First-principles data

The band of the O-H stretch of weakly hydrogen-bonded OH bonded to Si (one mode per cell) on α-cristobalite SiO2(101) with 2.4 OSiMe3 and 2.4 OH per nm² (1.6 nm² cell) was studied in DFT-PBEsol (remark: not checked against measurements; one of several forms of this termination; rough, from few k-points), where its IR intensity per cell summed over both in-plane directions equals 140 km/mol.
Within rev-vdW-DF2, the band of the umbrella of GeH3 bonded to Ge (mixed with the umbrella of GeH3 bonded to Si; one mode per cell) at the reacting site after the step Ge2H6(g) → GeH3* + GeH3* (at neighbouring atoms of two dimers in one row (bare Si and bare Ge)) on (001) face of silicon (2×1 structure, rest of the surface covered with H) (2.4 nm² surface cell) (remark: not checked against measurements; the product may have lower forms) is found to have an integrated IR absorption intensity per cell, polarised along the surface normal of 3.7 km/mol.